First-principles data

TS of the protolysis AlCl3(g) + HBr(g) → AlBrCl2(g) + HCl(g), singlet PES by ωB97X-D3(BJ) -> d(H–Cl) of the forming bond 1.61 Å, Mayer bond index for the forming H-Cl bond 0.40
protonolysis reaction BCl3(g) + CH3C(O)OH(g) → BCl2OC(CH3)(O)(g) + HCl(g) by ωB97X-D3(BJ) -> interatomic distance R(H-Cl) of the newly created bond in the second product 1.28 Å, Mayer bond order (MBO) of the newly formed H–Cl bond in the second product 0.99
gas-phase protonolysis TS for PtCl2(CO)2 + (CH3)2NNH2 → Pt(CH3N(CH3)NH)Cl(CO)2 + HCl, singlet PES by ωB97X-D3(BJ) -> d(H–Cl) of the forming bond 1.36 Å, Mayer bond index for the forming H-Cl bond 0.80
reactant complex of the gas-phase protolysis Ni(tmeda)Cl2 + CH3CH(CH3)OH → Ni(CH3CH(CH3)O)(tmeda)Cl + HCl, triplet; tmeda: tetramethylethylenediamine by ωB97X-D3(BJ) -> H–Cl distance (bond formed in the reaction) 2.29 Å, H-Cl MBO (bond formed on reaction) 0.09
TS of the protolysis VOCl3(g) + H2O2(g) → VO(OOH)Cl2(g) + HCl(g), singlet PES by ωB97X-D3(BJ) -> d(H–Cl) of the forming bond 1.46 Å, Mayer bond index for the forming H-Cl bond 0.62
the transition state of the gas-phase protolysis Ti(CH3)Cl3 + CH3CH(CH3)OH → Ti(CH3CH(CH3)O)(CH3)Cl2 + HCl, singlet path by ωB97X-D3(BJ) -> d(H–Cl) of the forming bond 1.45 Å, Mayer bond index for the forming H-Cl bond 0.64
TS of the protolysis MoO2(NH2)Cl(g) + NH3(g) → MoO2(NH2)2(g) + HCl(g), singlet PES by ωB97X-D3(BJ) -> d(H–Cl) of the forming bond 1.48 Å, Mayer bond index for the forming H-Cl bond 0.64
TS of the protolysis Rh(NH2)2Cl(g) + NH3(g) → Rh(NH2)3(g) + HCl(g), singlet PES by ωB97X-D3(BJ) -> d(H–Cl) of the forming bond 1.68 Å, Mayer bond index for the forming H-Cl bond 0.49